Task: estimate the AM05 result for Mg2Cd2HgTe5 [R3m] (-1.2% biaxial strain in the (0001) plane).
Answer: energy relative to the unstrained cell 2.230 meV/atom and mean in-plane stress, positive in tension -0.839 GPa

Q: What does PET-OMat-S (machine-learned potential) give for DyRh2PtB [P4/mmm]?
A: The volume is 15.1 Å³ per atom.

Q: What does r²SCAN+SOC give for AgIn5La [P4/mmm, no. 123]?
A: The energy of formation is -0.36 eV per atom.

Task: estimate the optB86b-vdW result for AcCsSe2 [P63/mmc, no. 194] (+1.6% biaxial strain in the (11-20) plane).
Answer: energy relative to the unstrained cell 3.331 meV/atom and mean in-plane stress, positive in tension 0.898 GPa

Task: estimate the PET-OMat-S (machine-learned potential) result for CdMgS3Sn [P3m1, no. 156] (+1% biaxial strain in the (11-20) plane).
Answer: volume 21.5 Å³ per atom

Task: estimate the r²SCAN result for AuGe2Zr [P4/nmm, no. 129].
Answer: density 9.922 g/cm³, mean distance to the nearest neighbour 2.780 Å, lattice constant a 3.908 Å, lattice constant c 9.499 Å and mean distance from the Au site to its 8 nearest neighbours 2.762 Å

Q: What does HSE06 give for CaNi4O8 [R-3m] (-0.5% uniaxial strain along [0001])?
A: The volume is 11.8 Å³ per atom.

Task: estimate the PBEsol result for Al2Cu2SeTe3 [C2, no. 5] (remark: doubtful).
Answer: mean electronic relative permittivity 9.850 and long-wavelength refractive index (mean over directions) 3.139

Q: What does rVV10 give for WHfMo2S8 [P-6m2]?
A: The bulk modulus is 54 GPa.

Task: estimate the PBEsol result for Cl6Cs2InLi [P-3m1, no. 164] (-0.75% uniaxial strain along [1-100]).
Answer: energy relative to the unstrained cell 0.121 meV/atom and uniaxial stress, positive in tension -0.186 GPa

Task: estimate the DD-PBE0+SOC result for BiGaO6Sr2 [C2/m, no. 12] (on the lattice of Sr2AuBiO6).
Answer: calculated smallest direct gap 2.456 eV

Q: What does PET-MAD-S 1.6 (machine-learned potential) give for GaSSe [Pmna, no. 53]?
A: The lowest optical phonon at the zone centre (negative if imaginary) is 50.48 cm⁻¹, the mean lattice thermal conductivity at 300 K is 2.478 W/(m K) and the mean lattice thermal conductivity at 300 K with a single isotope of each element is 2.504 W/(m K).